{"formula": "Si(100)-(2×1), with one Cl on each dimer atom", "case": "surface Si atom (bonded to 3 Si, and to C of the adsorbate; 1.9 Å below the adsorbate-free surface's top heavy atom) beside reacted AlMe2(OiPr) (split into C4H10AlClO (with Cl from the slab, with no bond to the surface) and CH3 (on Si)), coverage 0.85 per nm²", "xc": "PBEsol ΔSCF on r²SCAN+rVV10 geometries", "remark": "its lab check passed, but had no case like this; other products may be lower", "core-level Si 2p3/2 binding energy (from the vacuum level of the adsorbate-free surface, calibrated to one measured line) [eV]": 105.16, "core-level Si 2p3/2 binding-energy shift (relative to the substrate's own line) [eV]": 0.16}
{"formula": "dehydrated amorphous SiO2 with strained, exposed Si sites and 1.4 free OH/nm²", "case": "surface Si atom (bonded to 3 O, and to O of the adsorbate; 1.3 Å below the adsorbate-free surface's top heavy atom) beside reacted SiPh(OMe)3 (split into C8H11O2Si (on O) and CH3O (on Si)), coverage 0.69 per nm²", "xc": "r²SCAN ΔSCF on r²SCAN+rVV10 geometries", "remark": "its lab check passed, but had no case like this; one small patch, and a learned potential made the glass; the surface is metastable, as it has a lower form; other products may be lower", "core-level Si 2p3/2 binding energy (from the vacuum level of the adsorbate-free surface, calibrated to one measured line) [eV]": 108.42, "core-level Si 2p3/2 binding-energy shift (relative to the substrate's own line) [eV]": -0.39, "initial-state part of the Si 2p3/2 shift (relative to the substrate's own line) [eV]": -0.47, "final-state (screening) part of the Si 2p3/2 shift (relative to the substrate's own line) [eV]": 0.08}